Computed values

Within r2SCAN, the Fe-Co-Pt-Ni compound Fe3CoPtNi7 [Pmmm] ((001)-plane biaxial strain: -0.5%) is found to have a density of states within about 0.4 eV of the Fermi level of 0.564 states/eV per atom, a spin polarisation near the Fermi level of -50.42 % and a largest spin moment on one atom of 3.136 μB.

Within LDA, Mg2Zn4SeTe5 [P3m1] is found to have a volume of 28 Å³/atom.

Within r2SCAN+D3(BJ), Ge3SSe3Te2 [P3m1] (-1.2% biaxial strain in the (0001) plane) is found to have a lattice constant a of 3.567 Å, a lattice constant c of 19.22 Å, a density of 5.816 g/cm³, a mean distance to the nearest neighbour of 2.588 Å, a shortest distance from Ge to its first shell of neighbours of 2.467 Å and a longest distance from Ge to its first shell of neighbours of 2.544 Å.

CuOF [Pna21] was studied in HSE06+D3(BJ), where its energy of formation equals -0.6 eV/atom.

the Zr-Ir-Rh-Pd compound Zr8Ir5RhPd2 [Cm] was studied in PET-OMat-S (machine-learned potential), where its lowest optical phonon at the zone centre (negative if imaginary) equals 69.10 cm⁻¹.

PbLaPSe [R3m] was studied in LAK, where its hole mass (harmonic mean over directions) equals 0.361 m_e.

AuScBrI3 [P1] was studied in rVV10, where its calculated smallest direct gap equals 2.198 eV.

RbKCdO2 (rubidium potassium cadmium oxide) [I4mm] ((001)-plane biaxial strain: +1.5%) was studied in PBEsol+D3(BJ), where its volume equals 22 Å³/atom.

Within DD-r2SCANH, ordered Sr0.5Ca0.5Y2O4 [Amm2] ((001)-plane biaxial strain: +2.4%) is found to have a calculated band gap of 5.8 eV.

triclinic CuWO4 [P-1] (-1.2% biaxial strain in the (001) plane) was studied in MS-PBEl, where its density of states within about 0.4 eV of the Fermi level equals 0.347 states/eV per atom.

the Rb-K-Na-Bi compound RbKNaBi [P63mc] was studied in PBEsol, where its volume equals 41 Å³/atom.

CSe2 [R-3c] was studied in r2SCAN+D3(BJ), where its mean electron mass equals 1.66 m_e.

Within r2SCAN, the Mn-Ga-Sn compound Mn6GaSn [P4/mmm] (remark: not the ground state; doubtful) is found to have a volume of 16 Å³/atom.

Within TASK, MgZn3Te4 [P-4m2] is found to have a mean electron mass of 0.18 m_e.

Au2CuSb (gold copper antimonide) [P4/mmm] was studied in PET-MAD-S 1.6 (machine-learned potential), where its energy of formation equals 0.1 eV/atom.

BaNiPdP4 (barium nickel palladium phosphide) [I-4m2] (uniaxially strained by -1.5% along [100], zero transverse strain) was studied in HSE06, where its density of states within about 0.2 eV of the Fermi level equals 0.235 states/eV per atom, its energy relative to the unstrained cell equals 1.661 meV/atom and its uniaxial stress, positive in tension equals -2.038 GPa.

ordered Zn0.25Hg0.75S [R3m] was studied in r2SCAN, where its volume equals 24 Å³/atom.

PF3 [Ama2] ((100)-plane biaxial strain: +1.5%) was studied in r2SCAN+D3(BJ), where its mean electron mass equals 2.03 m_e.

Within HSEsol, LaOH [F-43m] is found to have a calculated smallest direct gap of 4.854 eV.

Within PBEsol+DMFT, Mg2Sc2Mn [I4/mmm] is found to have a largest lasting moment of a d shell in the paramagnet of 1.192 μB, a largest instantaneous moment of a d shell of 2.220 μB and a mass enhancement of the quasiparticles of 1.741.

Ba2BiTaO6 [Pmm2] (-3% uniaxial strain along [010], other dimensions held) was studied in PBEsol (remark: doubtful), where its mean electron mass equals 1.23 m_e.

the Sm-Ag-Au-Ga compound SmAgAuGa2 [P4/nmm] was studied in r2SCAN, where its net moment equals 1.2 μB/atom.

A free-standing 2D crystal of Hg6TeS3Se2 (under an in-plane biaxial strain of +1.6%) was studied in HSE06@PBE, where its calculated band gap equals 1.0 eV.

HgGeTe [P3m1] was studied in rVV10, where its density of states within about 0.2 eV of the Fermi level equals 0.122 states/eV per atom, its shear modulus (Hill average) equals 10.05 GPa, its Young's modulus (Hill average) equals 26.20 GPa, its elastic constant C11 equals 45.91 GPa, its elastic constant C12 equals 11.18 GPa and its elastic constant C13 equals 17.86 GPa.